| Crystal | Space group | System | Method | Remark | Result |
|---|---|---|---|---|---|
| I2Br | C2 | uniaxially strained by +1% along [100], zero transverse strain | PBEsol+D3(BJ) | - | CBM effective mass 0.72 m0 |
| As3SeS2Cl3 | P1 | P1 configuration, 53% heteroatomic pairs | HSE06+D3(BJ) | - | computed electronic band gap 2.23 eV |
| NiPd | Pmma | under an applied pressure of 9 GPa | PBEsol+DMFT | - | maximum PM-phase persistent d-shell moment 0.590 μB; maximum instantaneous local moment of a d shell 1.051 μB; quasi-particle mass in units of the bare band mass 2.552 |
| Zr2PdMn3Al2 | P3m1 | - | HSEsol | - | computed electronic band gap 0.00 eV |
| V2Cr2Al5 | Immm | (001) in-plane biaxial strain of +1% | GGA-PBEsol | - | total magnetic moment per atom 0.20 μB/atom |
| LaH2I | R-3m | - | r2SCAN+rVV10 | - | direction-averaged hole mass mh (harmonic mean) 1.400 m0 |
| PtNi7 | P-6m2 | - | BEEF-vdW | - | density of states N(E) averaged over approximately EF ± 0.2 eV 1.878 states/eV per atom; spin polarisation near the Fermi level -81.59 %; largest single-site spin moment (m_max) 0.693 μB |
| Rh5CuGa4 | P4/mmm | keeping the Co5CuGa4 lattice | GAM | - | density of states N(E) averaged over approximately EF ± 0.2 eV 0.280 states/eV per atom |
| ordered ScTe0.5Se0.5 | P4/mmm | - | DFT-LDA | - | V/N 21.4 A^3/atom |
| SrGeS2O8 | R-3m | - | GGA-PBEsol | - | direction-averaged hole mass mh (harmonic mean) 1.619 m0 |
| TaNbCo4Al2 | P4/mmm | - | OFR2 | - | total magnetic moment per atom 0.50 μB/atom |
| AlNi5 | Cmmm | - | rVV10 | - | total magnetic moment per atom 0.24 μB/atom |
| Cu2SnSeTe2 | Cmc21 | - | SevenNet-0 (machine-learned potential) | - | bulk modulus B0 44 GPa |
| CsRbOsO4 | I-4 | - | MACE-MPA-0 (machine-learned potential) | - | V/N 27.8 A^3/atom |
| MnN2Se2 | C2/m | moments aligned in the same direction | rev-vdW-DF2 | - | total magnetic moment per atom 0.54 μB/atom |
| ordered Zr0.25Ti0.75Te2 | R-3m | - | r2SCAN+D3(BJ) | - | lattice constant a 7.629 angstrom; c-axis lattice parameter 20.70 angstrom; ρ 5.995 g/cm^3; mean nearest-neighbour distance 2.786 angstrom |
| PbIn2SnO6 | R-3 | - | r²SCAN | - | formation energy per atom -1.68 eV atom⁻¹ |
| Zr2Sn2S7Se | Cm | - | HSE | - | computed electronic band gap 1.05 eV |
| MgHg3Se3Te | Amm2 | - | r2SCAN-L | - | formation energy per atom -0.43 eV atom⁻¹ |
| MnCo2Ni9 | P4/mmm | under an applied pressure of 4 GPa | HSE | - | V/N 11.0 A^3/atom |
| LiZn2SbSe4 | I-42m | - | SCAN+rVV10 | - | V/N 25.3 A^3/atom |
| Pb5ZnSe3Te3 | P3m1 | - | r²SCAN | - | formation energy per atom -0.53 eV atom⁻¹ |
| FePdNi | I4mm | - | mBEEF | - | V/N 12.5 A^3/atom |
| KOsOBr4 | C2/m | - | rev-vdW-DF2 | - | density of states N(E) averaged over approximately EF ± 0.2 eV 0.936 states/eV per atom |
| gamma-germanium nitride | - | (110) in-plane biaxial strain of -1.6% | PET-OMAD-S (machine-learned potential) | - | strain energy Es 8.535 meV/atom; mean biaxial stress (tension positive) -8.919 GPa |
| LuIrSi3 | I4mm | - | r²SCAN | - | V/N 16.7 A^3/atom |
| C8H6N2O2Te4 | P-1 | (010) in-plane biaxial strain of +1% | rVV10 | - | density of states N(E) averaged over approximately EF ± 0.4 eV 0.108 states/eV per atom; strain energy Es 0.231 meV/atom; mean biaxial stress (tension positive) 0.278 GPa |
| BiSb5S2Te7 | Cm | - | rVV10 | without LO-TO splitting | ω_max(Γ) 226 cm⁻¹ |
| Rh3Co4Ni | Pmm2 | - | SevenNet-0 (machine-learned potential) | - | formation energy per atom 0.06 eV atom⁻¹ |
| Pd3Ga | Pm-3m | - | PET-MAD-S 1.6 (machine-learned potential) | - | GH 50.12 GPa; modulus of elasticity (Hill average) 136.1 GPa; stiffness matrix element C11 194.4 GPa; stiffness matrix element C12 142.2 GPa; stiffness matrix element C44 77.40 GPa; Poisson's ratio (Voigt–Reuss–Hill average) 0.358 |
| TaMnRh6 | P4/mmm | - | DFT-LDA | - | total magnetic moment per atom 0.33 μB/atom |
| Ni5Ag4 | I4/m | - | r²SCAN | - | V/N 13.9 A^3/atom |